DFT results

Cd1 Ge1 S4 Tl2 in I-42m was studied in HSE06, where its lattice constant a equals 7.888 Å, its lattice constant c equals 6.591 Å, its density equals 5.847 g/cm³, its mean distance to the nearest neighbour equals 2.539 Å and its shortest distance between two atoms equals 2.231 Å.
Within r2SCAN, La3 Ru2 Sn7 in P2/m is found to have a lattice constant a of 4.720 Å, a lattice constant b of 4.714 Å and a lattice constant c of 14.19 Å.
Hf2 S7 Te1 Zr2 in Pm was studied in r2SCAN+D3(BJ), where its lattice constant a equals 6.387 Å, its lattice constant b equals 3.679 Å and its lattice constant c equals 12.16 Å.
Pt2Ni5 in C2/m was studied in PBEsol, where its lattice constant a equals 8.017 Å, its lattice constant b equals 3.653 Å, its lattice constant c equals 5.729 Å, its density equals 13.69 g/cm³, its mean distance to the nearest neighbour equals 2.478 Å and its β of the conventional cell equals 98.67 °.
A Sn<sub>Si</sub> center in Ag2 Ge1 Si1 Te4 in Fmm2 (16.7% Sn-doped) was studied in PBEsol, where its lattice constant a equals 8.315 Å, its lattice constant b equals 9.830 Å, its lattice constant c equals 11.71 Å, its mean distance from the doped site to its 4 nearest neighbours equals 2.793 Å and its change in volume per atom equals 1.187 %.
Within HSE06, a sheet of SnZnS2 is found to have a lattice constant a of 3.804 Å, a lattice constant b of 10.39 Å and a height between the outermost atoms of 2.999 Å.
Within r2SCAN, a Hf<sub>Au</sub> center in auricupride (AuCu<sub>3</sub>) (1 out of 8) is found to have a lattice constant a of 3.746 Å, a mean distance from the doped site to its 12 nearest neighbours of 2.664 Å and a change in volume per atom of 0.767 %.
Within r2SCAN, Au3 In1 in Fmmm is found to have a lattice constant a of 6.073 Å, a lattice constant b of 6.067 Å, a lattice constant c of 16.00 Å, a density of 15.90 g/cm³, a mean distance to the nearest neighbour of 2.908 Å and a mean distance from Au to its 12 nearest neighbours of 2.968 Å.
Sn substituting for Si in Zn2GeSiP4 in I-4 (1 in 4) was studied in r2SCAN, where its lattice constant a equals 5.446 Å, its lattice constant c equals 10.69 Å, its mean distance from the doped site to its 4 nearest neighbours equals 2.474 Å and its change in volume per atom equals 2.312 %.
Co6 Ni1 Pd1 in P3m1 was studied in r2SCAN, where its lattice constant a equals 2.532 Å, its lattice constant c equals 16.30 Å, its density equals 9.521 g/cm³, its mean distance to the nearest neighbour equals 2.457 Å and its shortest distance between two atoms equals 2.423 Å.
Within r2SCAN, S substituting for O in RuO2 in P42/mnm (1 in 16) is found to have a lattice constant a of 4.548 Å, a lattice constant c of 3.133 Å, a mean distance from the doped site to its 3 nearest neighbours of 2.133 Å and a change in volume per atom of 3.859 %.
Within r2SCAN, an In<sub>Si</sub> center (11-fold site) in Ni<sub>2</sub>Si (dinickel silicide) in P-62m (1 out of 9) is found to have a lattice constant a of 6.321 Å, a lattice constant c of 2.904 Å, a mean distance from the doped site to its 11 nearest neighbours of 2.642 Å and a change in volume per atom of 4.350 %.